First-principles data

crystal	space group	case	functional	A(¹³C) principal value (smallest in magnitude) [MHz]	principal ¹³C hyperfine coupling constant of intermediate magnitude [MHz]	principal ¹³C hyperfine coupling constant of largest magnitude [MHz]	part of the ¹³C hyperfine constant a_iso due to core-electron spin polarization [MHz]
cubic C	Fd3̄m	substitutional osmium atom, charge -1, spin 1/2, about C3v symmetry, nucleus: C with 3 C at 1.49 to 1.52 Å and 1 Os at 1.85 Å, 1.85 Å from the atom with the most spin, mean of 3 alike	HSE06	1.20	-4.87	-6.13	-1.63